* InGaAs₂ (Pmn2₁, No. 31): LAK CBM effective mass 0.05 m_e
* VMoSe₅ (I4mm, No. 107): GGA-PBE electronic density of states near the Fermi level (within about 0.2 eV) 0.730 states/eV per atom
* Y₂Pd₂Pb (P4/mbm, No. 127): r²SCAN (remark: doubtful) electronic density of states near the Fermi level (within about 0.2 eV) 0.497 states/eV per atom
* hcp metallic silver (P6₃/mmc, No. 194), under biaxial strain of +2.4% in the (101̄0) plane: GGA-PBEsol lowest optical phonon frequency at Γ (imaginary shown as negative) 58.92 1/cm